Compound & Case & Method & Remark & Result \\
\hline
fluorinated monoclinic ZrO2(001), with 7.5 bridging F per nm² & etch step *ZrF2 + HCl(g) → *ZrF2-Cl + H (on 1 O) (HCl splitting its H-Cl bond), 1.07 nm² cell & r2SCAN+rVV10 & charges from the smooth valence density & total Bader charge Q of the gas-derived atoms in the adsorbed-product structure 0.02 e \\
α-cristobalite SiO$_2$(101) surface with 4.9 NH$_2$ groups per nm² & etch step (*O)3SiF + HCl(g) → (*O)2SiClF + *OH (HCl breaking the Si-O back bond), 1.63 nm² cell & r2SCAN+rVV10 & the surface is metastable, as it has a lower form; charges from the smooth valence density & sum of the Bader charges of the atoms from the gas phase at the TS -0.08 e; total Bader charge Q of the gas-derived atoms in the adsorbed-product structure -0.08 e \\